Q: What does DFT (PBEsol) give for CaZnPH (R-3m)?
A: The elastic Debye temperature is 490.5 K.

Task: estimate the DFT (PBEsol) result for AgRh2Si (P4/mmm).
Answer: elastic Debye temperature 383.6 K

Task: estimate the DFT (PBEsol) result for Sc4PSb3 (Cmmm).
Answer: elastic Debye temperature 329.2 K

Q: What does MACE-MPA-0+D3(BJ) (machine-learned potential) give for Sc2Al2GeO8 (C2/m)?
A: The elastic Debye temperature is 624.7 K.